First-principles data

1. Sr2RhIrO8 (space group P-1, triclinic): r²SCAN calculated minimum direct band gap 0.23 eV, calculated band-gap energy (incl. SOC) 0.21 eV
2. CaIn2Se4 (space group Cmcm, orthorhombic): HSE calculated minimum direct band gap 1.09 eV, calculated band-gap energy (incl. SOC) 0.81 eV
3. Zr6CI12 (space group R-3, rhombohedral): HSE calculated minimum direct band gap 0.72 eV, calculated band-gap energy (incl. SOC) 0.63 eV, calculated smallest direct gap including spin–orbit coupling (SOC) 0.72 eV
4. CuAl3As2Se2 (space group P-4m2, tetragonal): HSE calculated minimum direct band gap 2.03 eV, calculated band-gap energy (incl. SOC) 2.01 eV
5. wolframite-type InVO4: GW (G0W0 from r2SCAN) calculated minimum direct band gap 2.96 eV, spectral weight of the quasiparticle peak at the VBM 0.72, renormalisation factor Z at the conduction-band minimum 0.71, calculated band-gap energy (incl. SOC) 2.96 eV, calculated smallest direct gap including spin–orbit coupling (SOC) 2.96 eV
6. C4H6O2N2 (space group P21/c, monoclinic): HSE calculated minimum direct band gap 6.19 eV, calculated band-gap energy (incl. SOC) 5.85 eV
7. UI3Cl (space group C2/m): r2SCAN+rVV10 calculated minimum direct band gap 0.85 eV, calculated band-gap energy (incl. SOC) 0.64 eV
8. Na2CaPbCl6 (space group R3, rhombohedral): HSE calculated minimum direct band gap 5.34 eV, calculated band-gap energy (incl. SOC) 4.62 eV, calculated smallest direct gap including spin–orbit coupling (SOC) 4.62 eV
9. C10H14B2Cl4CuN2O4 (space group P-1, triclinic): r2SCAN+rVV10 calculated minimum direct band gap 1.38 eV
10. ordered K0.6Na0.4I0.6Br0.4 (space group I4/mmm, tetragonal): HSE calculated minimum direct band gap 4.46 eV, calculated band-gap energy (incl. SOC) 4.13 eV, calculated smallest direct gap including spin–orbit coupling (SOC) 4.13 eV
11. α-Li5GaO4: HSE calculated minimum direct band gap 5.69 eV, calculated band-gap energy (incl. SOC) 5.68 eV
12. Bi4SnS7 (space group P21/m, monoclinic): r2SCAN+rVV10 calculated minimum direct band gap 1.01 eV, calculated band-gap energy (incl. SOC) 0.48 eV
13. Na3ThI7 (space group Cm, monoclinic): r2SCAN+rVV10 calculated minimum direct band gap 3.06 eV, calculated band-gap energy (incl. SOC) 2.77 eV
14. BaRuPoO6 (space group P312, trigonal): HSE calculated minimum direct band gap 1.60 eV
15. KBaVS4 (space group P21/m, monoclinic): HSE calculated minimum direct band gap 2.53 eV, calculated band-gap energy (incl. SOC) 2.48 eV
16. C16H11ClOSe (space group P-1, triclinic): HSE calculated minimum direct band gap 3.75 eV, calculated band-gap energy (incl. SOC) 3.67 eV